Simulation summary

BaAsSe3 (P21/c) | r²SCAN+rVV10 | electron density of states mass: 5.6 m_e | effective density of conduction states at 300 K: 3.3e+20 per cm³ | distance to the next conduction band: 0.00 eV | hole mass: 1.7 m_e | hole density of states mass: 3.6 m_e | effective density of valence states at 300 K: 1.7e+20 per cm³
TaPd₆Ag (P4/mmm) | r2SCAN meta-GGA | volume: 15.3 Å³ per atom
Ti9S2 (I41/amd) | r2SCAN meta-GGA | electrons per atom (filled shells, Ti 3d): 3.0 | band centre from the Fermi level (filled shells, Ti 3d): -1.15 eV | electrons per atom (filled shells, S 3p): 4.5 | band centre from the Fermi level (filled shells, S 3p): -6.12 eV
Sr₃Zn₃Ga₈ (C2/m) | r2SCAN meta-GGA | nearest neighbours (Zn–Ga): 2.61 Å | nearest neighbours (Ga–Ga): 2.65 Å | nearest neighbours (Sr–Ga): 3.21 Å
PrRhO₃ (Pnma) | r2SCAN meta-GGA | field gradient Vzz (Rh): -2.79 ×10²¹ V/m² | field gradient's asymmetry (Rh): 0.68
ZrAgB (P3̄m1) | r2SCAN meta-GGA | interband ε2 (3 eV): 10 | interband ε2 (5 eV): 6.5
PbIn₂UBr₈ (P1̄) | r²SCAN+U | mean electron mass: 47.00 electron masses
ScNiPd (C2/m) | r2SCAN meta-GGA (remark: metallic, and in good metals electrons carry most of the heat) | bulk over shear modulus: 3.38 | longitudinal sound speed: 5.05 km/s | transverse sound speed: 2.33 km/s | mean sound speed: 2.62 km/s | Debye temperature: 317 K | minimum lattice thermal conductivity: 0.89 W/(m K)
Rb₃AgPd₂F₉ (P3̄m1) | r2SCAN meta-GGA | plasma frequency: 0.70 eV | rms Fermi velocity: 1.20 ×10⁵ m/s | resistivity times mean free path: 135 ×10⁻¹⁶ Ω m² | lowest plasma frequency: 0.26 eV | highest plasma frequency: 0.83 eV | resistivity times mean free path along best axis: 96.2 ×10⁻¹⁶ Ω m²
V₈Mo₃ (C2/m) | r2SCAN meta-GGA (remark: metallic, and in good metals electrons carry most of the heat) | bulk over shear modulus: 5.06 | longitudinal sound speed: 5.96 km/s | transverse sound speed: 2.36 km/s | mean sound speed: 2.67 km/s | Debye temperature: 331 K | minimum lattice thermal conductivity: 1.0 W/(m K)
Mg2Ag7Sn2Bi (Cmmm) | r2SCAN meta-GGA | nearest neighbours (Mg–Ag): 2.82 Å | nearest neighbours (Ag–Sn): 2.87 Å | nearest neighbours (Ag–Bi): 2.98 Å
CaCu3Al2 (P6/mmm) | r2SCAN meta-GGA | colour CIELAB (L*): 78 | colour CIELAB (a*): 4 | colour CIELAB (b*): 2 | colour CIELAB (C*): 4
La₂Ru₃RhGe₄ (P4̄m2) | r2SCAN meta-GGA | electrons per atom (filled shells, La 5d): 2.0 | band centre from the Fermi level (filled shells, La 5d): -2.75 eV | electrons per atom (filled shells, La 4f): 0.2 | band centre from the Fermi level (filled shells, La 4f): -1.93 eV | electrons per atom (filled shells, Ru 4d): 7.5 | band centre from the Fermi level (filled shells, Ru 4d): -2.31 eV
La₃Mg₂TaO₉ (P2₁/c) | r²SCAN+SOC | r2SCAN gap with the coupling: 4.16 eV [measured: LaMg0.6667Ta0.3333O3 (alloy, perovskite): optical gap 4.6 eV (powder, diffuse reflectance)]
CsRbZrO3 (C2/c) | r²SCAN shifted to the HSE06 gap | refractive index at long wavelengths: 1.77 | electronic permittivity: 3.14 | refractive index at 589 nm: 1.80 | birefringence at long wavelengths: 0.070 | birefringence at 589 nm: 0.073 | Abbe number: 40
CaRhCuSi₂ (I4̄m2) | r2SCAN meta-GGA | absorption of a small sphere in water (400 to 700 nm): 29 μm²/μm³ | absorption of a small sphere in water (700 to 1350 nm): 5.0 μm²/μm³